{"formula": "RhAl8", "sg": "I4/mmm", "xc": "r2SCAN meta-GGA", "abs. cross section per particle volume (small sphere in water, 400–700 nm) [μm²/μm³]": 8.7, "abs. cross section per particle volume (small sphere in water, 700–1350 nm) [μm²/μm³]": 2.2}